Formula  Space group  Functional  Shear modulus [GPa]  Young's modulus [GPa]
B1 Fe1 Si1  #63  r²SCAN  89  225
Al1 Mn3 V2  #164  r²SCAN  85  197
Cu3 Mg2 Si1  #194  r²SCAN  73  180
Nb1 O4 Sr2  #139  r²SCAN+rVV10  71  183
Ag3 K1 Zn2  #191  r²SCAN  20  54
Ca2ZnSi  P21/m  r²SCAN  33  80
Bi2 La3 Se1  #71  r²SCAN  32  80
Co1 In8  #189  r²SCAN  17  46
Al1 Ba3 P3  #64  r²SCAN  20  53
C2 Si1 Ti4  #63  r²SCAN  123  303
Co1 Hf2 In1  #123  GGA-PBEsol  36  99
Ge2 Mn1 O6  #136  r²SCAN+U  144  363
As3 Sb1 Se6  #11  r²SCAN+rVV10  11  30
Sb1 Se2  #36  r²SCAN+rVV10  16  40
O3 Sn1 Tl2  #62  r²SCAN  24  61
Cd1 Cu2 Ge1 S2 Te2  #5  r²SCAN+rVV10  25  67
Ni1 O10 Se2 V2  #2  r²SCAN+U  50  122
Gd2 O5 Zr1  #62  r²SCAN  62  159
Ca5 Ni2 P1  #140  r²SCAN  22  56.3
Ba1 Pd1 Si3  #107  GGA-PBEsol  52  132
D024 ZrPt3  #194  r²SCAN  108  283
Bi1 Ho1 Sn1  #63  r²SCAN+rVV10  36  90
Ag2 Mn1 O8 Sr1 V2  #15  r²SCAN+U  22  58
NiPdSi2  Pmc21  r²SCAN  77  201
åkermanite (dicalcium magnesium disilicate)  -  r²SCAN  40  107
Al8 Li1 Mn2  #8  r²SCAN  57  140
Sr6BiO8  Fm-3m  r²SCAN  51  128
P4Se3  Pnma  r²SCAN+D4  5  14
Ca2 O8 W3  #8  r²SCAN+U  61  161
Li2ZnSiTe4  I-42m  r²SCAN+rVV10  14  36
Mn1 Si1 Sm1  #129  r²SCAN  59  143
gasparite-(La) (lanthanum orthoarsenate)  -  r²SCAN  47  123